{"formula": "trigonal Au3LuO6", "sg": "P3121, No. 152", "case": "(0001) slab, slab: large", "xc": "the study of adsorption in HSE06 (starting from r2SCAN's structures)", "adsorption energy of OH by HSE06 [eV]": 2.45}